| Formula | Space group | Case | Method | Ionization energy [eV] |
|---|---|---|---|---|
| triclinic CaCr2P2O8 | P-1, No. 2 | (001) surface plane, outermost layer a half-occupied layer of Cr, subsurface O and O, from the bulk band edges | r²SCAN+U | 5.1 |
| monoclinic CH3CoNa3O7P2 | P21/m, No. 11 | (001) surface plane, outermost layer 2 Na, subsurface O, from the bulk band edges | r²SCAN+rVV10 | 2.3 |
| monoclinic C12H8Ag2FeN8 | C2/c, No. 15 | (010) surface plane, outermost layer a half-occupied layer of H, subsurface 2 C, 2 N, a half-occupied layer of H and 2 C, from the bulk band edges | r²SCAN+rVV10 | 5.0 |
| orthorhombic GaFeCaO4 | Cmcm, No. 63 | (010) surface plane, outermost layer a half-occupied layer of O, subsurface FeGa, from the bulk band edges | r²SCAN+U | 8.0 |
| monoclinic TiBa2OF6 | Cc, No. 9 | (010) surface plane, outermost layer F, subsurface BaF, from the bulk band edges | HSE06 hybrid DFT | 8.6 |
| monoclinic LiSr2AlC4N8 | C2/c, No. 15 | (110) surface plane, outermost layer N, subsurface LiSrC, from the bulk band edges | HSE06 hybrid DFT | 5.6 |
| hexagonal GaSr3N3 | P63/m, No. 176 | (10-10) surface plane, outermost layer Sr, subsurface N and Sr, from the bulk band edges | r2SCAN meta-GGA | 3.0 |
| NaAgF4 | I4/mcm | (112) surface, ending in F over 2 F, from the bulk band edges | HSE06 hybrid DFT | 10.4 |